interstitial H near the interface of SiO2 on the polar faces of GaN, 1.6 Å into the amorphous SiO2 from interface 1, the Ga face, (0001), of GaN against SiO2, bonded to 1 O at charge +1, bonded to 1 Ga at charge -1; DFT (r2SCAN) (remark: one site in one model; a metastable level in HSE06; the H stays a proton, with its electrons on the stack's own atoms; the same calculation in HSE06 missed its lab check); thermodynamic charge-state transition energy (+1/0) from the valence band top of GaN: 2.34 eV; thermodynamic charge-state transition energy (0/-1) from the valence band top of GaN: 1.28 eV
V_N–H pair near the Al$_2$O$_3$/GaN(0001) heterointerface, Al$_2$O$_3$/GaN interface 1, gallium-polar (0001) orientation of the GaN, 4.1 Å into the GaN; HISS (remark: one site in one model; the passivant doesn't stay bonded at the defect; the same calculation in HSE06 missed its lab check); thermodynamic charge-state transition energy (+2/0) from the valence band top of GaN: 2.67 eV
N vacancy near the interface of Si$_3$N$_4$ on polar GaN surfaces, 6.0 Å into the GaN from interface 2 (N-face (000-1) GaN against Si$_3$N$_4$), site bonded to 4 Ga; hybrid DFT (HSE06) (remark: one site in one model; this method missed its lab check); thermodynamic charge-state transition energy (+3/+1) from the valence band top of GaN: 0.44 eV; (+3/+1) charge transition level below the CBM of GaN: 2.77 eV; E(+3/+1) − E$_V$, with E$_V$ of amorphous Si$_3$N$_4$: 0.19 eV; (+3/+1) charge transition level below the CBM of amorphous Si$_3$N$_4$: 4.25 eV; thermodynamic charge-state transition energy (+1/0) from the valence band top of GaN: 2.95 eV; (+1/0) charge transition level below the CBM of GaN: 0.26 eV
Mg on Ga's site near the interface of pseudomorphic Al0.25Ga0.75N on GaN(0001), 3.7 Å into the GaN from interface 1, the Ga face, (0001), of GaN against Al0.25Ga0.75N; hybrid DFT (HSE06) (remark: one site in one model; this method missed its lab check); thermodynamic charge-state transition energy (0/-1) from the valence band top of GaN: 0.08 eV
near-interface interstitial O atom in the HfO$_2$-on-GaN(0001) stack, 5.4 Å into the GaN from interface 2, the N face, (000-1), of GaN against HfO2, bonded to 4 Ga at charge +2, bonded to 2 Ga + 1 N at charge 0; HISS (remark: one site in one model; a metastable level in HSE06; includes a wider rearrangement of the stack; the defect moves or rebonds away from this site; the same calculation in HSE06 missed its lab check); thermodynamic charge-state transition energy (+2/+1) from the valence band top of GaN: 1.89 eV; thermodynamic charge-state transition energy (+1/0) from the valence band top of GaN: 1.78 eV
near-interface V_Ga at Al$_2$SiO$_5$/GaN(0001), 4.1 Å into the GaN from interface 2 (N-face (000-1) GaN against Al$_2$SiO$_5$), site bonded to 4 N; HISS (remark: one site in one model; the same calculation in HSE06 missed its lab check); thermodynamic charge-state transition energy (0/-1) from the valence band top of GaN: 1.96 eV; thermodynamic charge-state transition energy (-1/-2) from the valence band top of GaN: 2.36 eV